Computed values

a free-standing SnO2(100) thin film (rutile, P42/mnm, 6 cation layers) (both in-plane lattice parameters strained by -2%, bare faces) was studied in r2SCAN+rVV10 (remark: not checked against measurements), where its σxx of the identically strained bulk (x ∥ 3.14 Å in-plane lattice vector, tensile > 0) equals -8.08 GPa, its tension-positive in-plane stress of the strain-matched bulk at right angles to the 3.14 Å cell edge equals -3.23 GPa, its bulk shear stress magnitude τ at the same strain (in-plane, along the 3.14 Å cell edge) equals 0.01 GPa, its surface stress along the 3.14 Å cell edge (tensile positive) equals 4.84 N/m, its surface stress τ transverse to the 3.14 Å unit-cell edge (τ > 0 tensile) equals 0.43 N/m and its shear surface stress along the 3.14 Å cell edge (absolute value) equals 0.00 N/m.